Formula	Symmetry	Case	Functional	Remark	Result	experiment
cubic HgRa<sub>2</sub>Sn	Fm-3m, #225	temperature: 600, bands: hse06, carriers: holes, doping: 19	AMSET without the carriers' screening of phonons (r²SCAN's bands fitted to HSE06's, with spin-orbit coupling)	-	share of polar phonons in the pure crystal's scattering of holes at 600 K 82 %; rate at which polar phonons scatter holes in the pure crystal at 600 K 57.2 per ps; conductivity with 10¹⁹ holes per cm³ at 600 K by AMSET 344 S/cm; Seebeck coefficient with 10¹⁹ holes per cm³ at 600 K by AMSET -198 μV/K	-
orthorhombic Al<sub>2</sub>NO<sub>4</sub>Ta	Pnma, #62	-	r2SCAN	-	shear modulus 102 GPa; Young's modulus 264 GPa	-
orthorhombic InKSiTe<sub>4</sub>	I222, #23	temperature: 900, bands: hse06, carriers: electrons, doping: 19	phonons at Γ and the response to a field (r²SCAN)	-	static permittivity, as AMSET was given it 8.7; polar phonon's effective energy 16 meV	-
rhombohedral BiGa<sub>3</sub>InSb<sub>3</sub>	R3m, #160	-	r2SCAN	-	density 5.98 g/cm³; energy above competing phases 28 meV/atom; cohesive energy 2.77 eV/atom; states at Fermi level 0.00 per eV per atom	-
CdBe3Te4	P-4m2	-	r2SCAN	-	volume 26 Å³ per atom	-
monoclinic AlAs<sub>4</sub>GaHgSi	Pc, #7	-	HSE06	-	lattice thermal conductivity in its best direction at 300 K by the Boltzmann equation in HSE06 7.32 W/(m K); share of the lattice thermal conductivity in HSE06 at 300 K that is left in grains of 50 nm 30 %	-
Cs3ScSi2O6F2	P-3m1	-	HSE06	-	theoretical band gap 6.0 eV	-
orthorhombic O<sub>15</sub>SrV<sub>10</sub>	Cmce, #64	-	r²SCAN+U	-	bulk modulus 172 GPa	-
trigonal Bi<sub>2</sub>MgO<sub>9</sub>PbTi<sub>2</sub>	P3c1, #158	-	HSEsol	-	net magnetic moment 0.0 μB per atom	-
triclinic Cl<sub>6</sub>Ge<sub>3</sub>Te<sub>2</sub>	P-1, #2	-	r²SCAN+rVV10	-	density 3.28 g/cm³; energy above competing phases 40 meV/atom; cohesive energy 3.04 eV/atom	-
RbK2InAs2	Ibam	-	r²SCAN+rVV10	-	density 3.42 g/cm³; energy above competing phases 26 meV/atom; cohesive energy 2.49 eV/atom	-
monoclinic N<sub>5</sub>Sm<sub>4</sub>Ta	C2/m, #12	-	r2SCAN	4f moments left out	net magnetic moment 0.0 μB per atom	-
trigonal CaMgN<sub>4</sub>Zn<sub>4</sub>	P-3m1, #164	-	r2SCAN	-	density 5.49 g/cm³; energy above competing phases 23 meV/atom; cohesive energy 3.31 eV/atom	-
CdZnSb4O8	P2	-	r²SCAN+rVV10	-	formation energy -1.4 eV per atom	-
orthorhombic B<sub>3</sub>CaLuO<sub>7</sub>	Cmm2, #35	-	r2SCAN	-	density 5.46 g/cm³; energy above competing phases 19 meV/atom; cohesive energy 6.82 eV/atom	-
15R-SZn	-	(11-20)-oriented surface	r2SCAN	-	ionization potential 6.4 eV	SZn (phase not stated): ionisation energy = 7.6 eV
tetragonal BaCa<sub>2</sub>	I4/mmm, #139	-	r2SCAN	-	theoretical band gap 0.0 eV	-
hexagonal Lu<sub>2</sub>N<sub>4</sub>Ta<sub>3</sub>	P6<sub>3</sub>/mmc, #194	-	r2SCAN	-	net magnetic moment 0.0 μB per atom	-
Mg4HfSn(CN2)2N4	P2/m	-	PBEsol	-	density 5.05 g/cm³; energy above competing phases 42 meV/atom	-
orthorhombic As<sub>2</sub>CsGaZn	Pnma, #62	-	HSE06+D3	-	volume 24 Å³ per atom	-
tetragonal GeSi<sub>9</sub>Ta<sub>2</sub>W<sub>3</sub>	I4mm, #107	-	r²SCAN+rVV10	-	bulk modulus 216 GPa	-
Fe3Ir2TeS12	P21/m	-	r2SCAN	-	shear modulus 56 GPa; Young's modulus 131 GPa	-
Gd5Zn2As3O5	P3m1	-	a learned potential, on a structure that the potential relaxed and DFT didn't	-	volume by a learned potential, on a structure that it relaxed and DFT didn't 17.18 Å³ per atom; formation energy by a learned potential, on a structure that it relaxed and DFT didn't -2.524 eV per atom; energy above rivals by a learned potential, on a structure that it relaxed and DFT didn't 59 meV per atom	-
orthorhombic F<sub>6</sub>NbO<sub>2</sub>	Immm, #71	(110)-oriented surface	r²SCAN+rVV10	perhaps lowered by a distortion	surface energy 0.2 J/m²	-
monoclinic N<sub>10</sub>Si<sub>7</sub>Sn	P2<sub>1</sub>/m, #11	-	r2SCAN	-	volume 12 Å³ per atom	-
cubic Hg<sub>3</sub>MoO<sub>6</sub>	Ia-3, #206	-	r²SCAN+U	-	bulk modulus 33 GPa	-
hexagonal PSr	P-62m, #189	-	r2SCAN	-	formation energy -1.3 eV per atom	-
Cs3InSb2	Ibam	temperature: 300	Boltzmann equation in PET-MAD, on a structure that the potential relaxed and DFT didn't	-	share of the lattice thermal conductivity that is tunnelling between modes at 300 K by the Boltzmann equation in a learned potential 17.00 %; share of the heat-carrying phonons' scattering that is by four-phonon collisions at 300 K by the Boltzmann equation in a learned potential 15.0 %; free path beyond which half of the heat is carried at 300 K by the Boltzmann equation in a learned potential 8.1 nm; lattice thermal conductivity along a at 300 K by the Boltzmann equation in a learned potential 0.37 W/(m K); lattice thermal conductivity along b at 300 K by the Boltzmann equation in a learned potential 0.27 W/(m K); lattice thermal conductivity along c at 300 K by the Boltzmann equation in a learned potential 0.53 W/(m K)	-
rhombohedral PtRh	R-3m, #166	(01-12)-oriented surface	r2SCAN	-	surface energy 1.9 J/m²	-
orthorhombic AuCsORb<sub>8</sub>	Cmcm, #63	wavelength: 633, thickness: 10	r2SCAN	-	least plasma energy over polarisations 1.52 eV; ratio of the second-greatest to the greatest of the three principal plasma energies 0.95; width of the clear window above the lowest plasmon 1.07 eV; reflectance at 633 nm 49 %; plasmonic quality −ε1/ε2 at 633 nm 1.15; lightness L* 67	-
tetragonal Cu<sub>2</sub>La<sub>3</sub>O<sub>6</sub>	I4/mmm, #139	-	r2SCAN	-	least plasma energy over polarisations 0.01 eV; ratio of the second-greatest to the greatest of the three principal plasma energies 1; share of sunlight that a flat surface absorbs 71 %; transmittance of daylight through a film 10 nm thick 89 %; plasmonic quality −ε1/ε2 at 633 nm 0.00; reflectance at 633 nm 10 %	-
rhombohedral CLa<sub>4</sub>PtTe<sub>2</sub>	R-3m, #166	-	r2SCAN	-	bulk modulus 68 GPa	-